Compound  Case  Method  Remark  Result
amorphous In2O3 (a-In2O3)  O atom (bonded to 4 In; 3.15 Å from the defect) at interstitial H (charge -1; as H on metal; nearest metals In at 2.0 Å, In at 2.1 Å, In at 2.4 Å, In at 2.8 Å and In at 3.3 Å)  r2SCAN  such values missed their lab check; a learned potential made the glass; usually not the lowest form at this charge  C_Q(¹⁷O) -2.55 MHz; ηQ 0.32
Br in place of one Si atom in the top plane of the Co/Si-terminated CoSi2(110) surface  Br relaxes off the site  BEEF-vdW on rescaled rev-vdW-DF2 geometries  the same calculation in rev-vdW-DF2 missed its lab check on pure metals  Br_Si defect formation energy with chemical potentials fixed by gas-phase HBr minus ½ H2 for Br and the elemental solid for Si -0.06 eV; segregation energy relative to the equivalent site 3.8 Å below the surface (negative if this site is favored) -3.51 eV
a-GaZnO (Ga:Zn = 2:1)  O atom (bonded to 1 Ga and 2 Zn; 2.58 Å from the defect) at interstitial H (charge -1; as H on metal; nearest metals Ga at 1.6 Å, Ga at 2.7 Å, Zn at 3.0 Å, Zn at 3.0 Å and Ga at 3.1 Å)  LAK on r²SCAN geometries  such values missed their lab check; a learned potential made the glass; usually not the lowest form at this charge  C_Q(¹⁷O) 4.62 MHz
gas-phase reaction In(CH3O)(CH3)2 + CH3OH → In(CH3O)2(CH3) + CH4  -  transition-state theory with Eckart tunneling on ωB97M-V//ωB97X-D3(BJ)  this method missed its lab check on rates  decadic logarithm of the fraction of reactive collisions in the infinite-pressure limit at 100 °C -12.5; decadic logarithm of the fraction of reactive collisions in the infinite-pressure limit at 200 °C -11.1; decadic logarithm of the fraction of reactive collisions in the infinite-pressure limit at 300 °C -10.1; decadic logarithm of the fraction of reactive collisions in the infinite-pressure limit at 400 °C -9.4
Si-Si bond cleavage in SiF3-SiH2SiH3 (a cluster model of silicon) by HF2⁻ in aqueous solution  3 additional explicit H₂O, etchant at 1 mol L⁻¹, associative reaction path  DLPNO-CCSD(T)/CBS//B3LYP-D4 plus ωB97M-V/SMD solvation  this method missed its lab check; no saddle was found, so a constrained structure stands in for it  Gibbs energy of activation Δ‡G for TS1 measured from the isolated reactants (formation of the Si-F bond, 25 °C) 30.2 kJ/mol
periodic anatase TiO2/GeO2 (100) heterostructure  2 and 2 cation planes in turn, stress-free, space group Pmna, the ideal anatase cell's axes  PBEsol on r²SCAN+rVV10 geometries  not checked against measurements  average BEC of O along a -2.56 e; site-averaged b-axis Born effective charge of oxygen -2.67 e; average Born effective charge of O along the c axis -2.41 e
bare (001) surface of the monoclinic polymorph of ZrO2  ordered monolayer of the alcohol C18H38O (R-OH → RO* + H*, R = octadecyl, H* on a surface anion), 3.73 molecules/nm², 1 per cell  r²SCAN+rVV10 on rev-vdW-DF2 geometries  this kind of calculation missed its lab check; such changes were mostly too negative; the surface may rebuild to a lower form  WF shift vs. uncoated substrate (flat-band vacuum-level step) -1.30 eV
a-GaZnO (Ga:Zn = 5:1)  O atom (bonded to 3 Ga at 1.89 to 1.92 Å) (the higher in coupling of 2 such), pristine structure from quench run 5  r2SCAN  such values missed their lab check; a learned potential made the glass  C_Q(¹⁷O) 6.19 MHz; ηQ 0.43